Simulation summary

1. AlN(10-10) with NH2 and H coadsorbed one per site on all first-layer Al and N atoms respectively, band of the C-C stretch of CH3 bonded to C (mixed with the rock of CH3 bonded to C; the higher in wavenumber of 2 such; 2 modes per cell) at the reacting site after the step N-H* + Hf(NEtMe)4 → N-Hf(NEtMe)3* + HNEtMe, in-plane cell area of 0.9 nm²: r2SCAN+rVV10 (remark: noisy force constants; the product may have lower forms) Cartesian force constant of the bonded pair projected onto the bond axis 16.7 eV/Å², share of the assigned vibration in the band 37 %
2. hydroxylated β-Ga2O3(010) bearing 5.8 terminal OH and 5.8 μ-OH per nm², band of the antisymmetric Ga-O stretch of OH bonded to two Ga (mixed with the Ga-O stretch of OH bonded to Ga; 8 modes per cell), in-plane cell area of 1.4 nm²: r2SCAN+rVV10 (remark: noisy force constants) Cartesian force constant of the bonded pair projected onto the bond axis 10.2 eV/Å²